{"formula": "AlLiH₄", "sg": "Cmm2, no. 35", "case": "neutral Al-site vacancy (VAl), biaxial ε_∥ = +0.75% on (110), 48 atoms/cell", "xc": "DFT (PBEsol)", "net magnetic moment of the simulation cell (spin only) [μB]": 3, "largest on-site spin moment [μB]": 0.159}
{"formula": "Cu₃Sc", "sg": "I4/mmm, no. 139", "xc": "DFT-LDA", "density of states within about 0.2 eV of the Fermi energy [states/eV per atom]": 0.486, "average Fermi velocity [10⁵ m/s]": 4.910}